According to r²SCAN+rVV10 with dielectric-dependent hybrid r²SCAN band edges, the tetragonal AlInP₂(001) [zincblende (100)]/cubic CuBr(100) heterointerface, fit 2 (remark: this method missed its lab check) has a VBO (AlInP₂ relative to CuBr) of 0.02 eV and a CBO (AlInP₂ relative to CuBr) of -0.29 eV.
At the r²SCAN+rVV10 with HSE06 band edges level, the orthorhombic Sr₂SnS₄(010)/tetragonal Ba₂HfS₄(001) heterointerface shows a VBO (Sr₂SnS₄ relative to Ba₂HfS₄) of -0.55 eV and a CBO (Sr₂SnS₄ relative to Ba₂HfS₄) of 1.41 eV.
At the r²SCAN+rVV10 with HSE06 band edges level, P21/c ZrO2(11-1) on P21/c Ba3As14(001) shows a VBO (ZrO₂ relative to Ba₃As₁₄) of -1.93 eV and a CBO (ZrO₂ relative to Ba₃As₁₄) of 1.52 eV.
At the r²SCAN with HSE06 band edges level, a ZrGa₂ contact to GaN(101̄0) (remark: this method failed its lab check) shows an electron injection barrier of 0.72 eV and a hole injection barrier of 2.43 eV.
According to r²SCAN, V2B3 on ZnO(0001) has an interface energy of 1.86 J m-2.
At the a dielectric-dependent hybrid + SOC level, the β-Al₁.₅In₀.₂₅Ga₀.₂₅O₃/β-Al₀.₅In₀.₂₅Ga₁.₂₅O₃ heterojunction, coherently strained to (010)-oriented β-Al₀.₅In₀.₂₅Ga₁.₂₅O₃ shows a CBO (β-Al₀.₅In₀.₂₅Ga₁.₂₅O₃ relative to β-Al₁.₅In₀.₂₅Ga₀.₂₅O₃) of -0.720 eV, a theoretical Eg(β-Al₁.₅In₀.₂₅Ga₀.₂₅O₃) of 6.124 eV and a theoretical Eg(β-Al₀.₅In₀.₂₅Ga₁.₂₅O₃) of 5.135 eV.
At the r²SCAN+rVV10 with HSE06 band edges level, Fm-3m Au(110) on Ima2 Ba2In2O5(100) (remark: this method failed a lab check: a barrier's change between two metals on one substrate) shows an electron injection barrier of 1.29 eV and a hole injection barrier of 0.89 eV.
At the HSE level, an interstitial hydrogen atom at the interface of In₀.₅Ga₀.₅As grown on (001)-oriented InP (2D concentration of 1.43×10¹⁴ atoms per cm²) shows a relative energy of an interstitial in the bulk of InP (main interface site as zero) of 0.00 eV, an energy of an interstitial at the interface relative to the main interface site of 0.00 eV and a relative energy of an interstitial in the bulk of In₀.₅Ga₀.₅As (main interface site as zero) of -0.04 eV.
According to r²SCAN, a Ni₂Si contact to Si(111), with segregated Ag has an interface energy of 0.81 J m-2.
At the r²SCAN+rVV10 with HSE06 band edges level, P-6m2 MoP(10-11) on R-3c IrF3(0001) (remark: this method failed a lab check: a barrier's change between two metals on one substrate) shows an electron injection barrier of 2.01 eV and a hole injection barrier of 1.22 eV.
At the r²SCAN+rVV10 with HSE06 band edges level, NiAl(110)/tetragonal zirconia-structured HfO₂(101) shows an electron injection barrier of 2.18 eV.
At the r²SCAN+rVV10 level, the orthorhombic YSi(010)/monoclinic Bi₂Se₃O₁₀(110) interface shows a minimum atom–atom distance between film and substrate of 2.03 Å and an interfacial dipole shift of -1.75 eV.
According to r²SCAN+rVV10, Pm-3m FeNi3(100) on I4/mmm Ba2ZrS4(001) (remark: this method failed a lab check: work of separation) has a separation work of 1.89 J m-2.
According to r²SCAN with HSE06 band edges, Tl on ZnS(110) (remark: this method failed a lab check: a barrier's change between two contacts on one III–V crystal; this method failed a lab check: a barrier's change between two nitrides or other such compounds on Si or Ge) has an electron injection barrier of 1.74 eV and a hole injection barrier of 1.62 eV.
At the r²SCAN+rVV10 level, the tetragonal HgCdTe₂(100) [zincblende (110)]/chalcopyrite AgInTe₂(110) interface, fit 2 shows a separation work of 0.74 J m-2, a d_min across the interface of 2.76 Å and a potential step due to the interface dipole of -0.19 eV.
At the r²SCAN level, a crystalline Mo₃Ta gate on a-ZrO₂, with 2 O/nm² at the interface (remark: a learned potential made the glass; this method failed its lab check) shows an effective gate work function φm,eff of 3.889 eV.